trigonal ordered Mg0.75Zn0.25O (P3m1), (11-20) slab, t_film = 6.4 Å by revPBE → valence band maximum below the vacuum level 4.97 eV
wurtzite AlSb (P6_3mc), (10-10) slab, t_film = 7.5 Å by AM05 → valence band maximum below the vacuum level 4.74 eV [lab value: AlSb (phase not stated): ionisation energy = 5.22 eV (photothreshold)]
Li3Cl2I (I4/mmm), (110) surface, 13.7 Å film by HSEsol → valence band maximum below the vacuum level 6.91 eV
anti-CdCl2-type Cs2O (R-3m), (11-20) slab, t_film = 10.3 Å by GGA-PBEsol → valence band maximum below the vacuum level 2.27 eV
MgBe2As2 (P-3m1), (11-20) surface, 7.5 Å film by r²SCAN → valence band maximum below the vacuum level 5.03 eV
rhombohedral BiSbTe3 (R3m), nanosheet, 3 ML by HSE06@PBE (remark: doubtful) → valence band maximum below the vacuum level 4.71 eV
rhombohedral ordered Cd0.5Zn0.5O (R3m), (11-20) slab, t_film = 6.7 Å by PBE+D3(BJ) → valence band maximum below the vacuum level 5.66 eV
rhombohedral PtCs2Cl3I3 (R3m), (11-20) slab, t_film = 12.1 Å by GGA-PBE → valence band maximum below the vacuum level 6.00 eV
Janus SnSSe (P3m1), sheet, 2 layers by PBE+D3(BJ) (remark: doubtful) → valence band maximum below the vacuum level 6.34 eV
SiO2 (Cc), (010) surface, 13.1 Å film by GGA-PBEsol → valence band maximum below the vacuum level 6.53 eV [lab value: SiO2 (amorphous): ionisation energy = 9.4 eV]
rhombohedral CdPbSeTe (R3m), (11-20) slab, t_film = 8.5 Å by LDA → valence band maximum below the vacuum level 5.05 eV
trigonal Al2InP3 (P3m1), (11-20) slab, t_film = 5.9 Å by GGA-PBEsol → valence band maximum below the vacuum level 5.55 eV
rhombohedral GaSbSe2Te (R3m), nanosheet, 2 ML by r2SCAN+D3(BJ) (remark: doubtful: the k-points may have missed a band edge, or a crossing of bands) → valence band maximum below the vacuum level 5.45 eV
trigonal InScYN3 (P3m1), (11-20) slab, t_film = 5.0 Å by r²SCAN → valence band maximum below the vacuum level 3.63 eV
trigonal ordered ZnSe0.5Te0.5 (P3m1), (11-20) slab, t_film = 6.2 Å by GGA-PBEsol → valence band maximum below the vacuum level 5.64 eV
Ge4Si (C2/m), (100) surface, 11.5 Å film, hydrogen-capped by rev-vdW-DF2 → valence band maximum below the vacuum level 4.25 eV
Hf2ZrS6 (C2/m), sheet, 2 layers by TPSS → valence band maximum below the vacuum level 6.42 eV
tetragonal ZrOS (P4/nmm), (100) surface, 9.0 Å film by GGA-PBE → valence band maximum below the vacuum level 5.94 eV
BNbO4 (I41/amd), (110) surface, 8.9 Å film by PW91 → valence band maximum below the vacuum level 7.94 eV
In2TeSe, sheet by GGA-PBEsol (remark: doubtful) → valence band maximum below the vacuum level 5.62 eV
SnGeO4 (P-421m), (100) surface, 6.9 Å film by GGA-PBEsol → valence band maximum below the vacuum level 8.03 eV
trigonal Zn3STe2 (P3m1), (11-20) slab, t_film = 4.1 Å by rSCAN → valence band maximum below the vacuum level 5.87 eV
WMo3S8 (Cm), sheet, 1 layer by HSE06 → valence band maximum below the vacuum level 6.30 eV
BaCl2, (10-10) slab, thickness ≈ 14 Å, F substituted for the outermost Cl by GGA-PBEsol → valence band maximum below the vacuum level 6.84 eV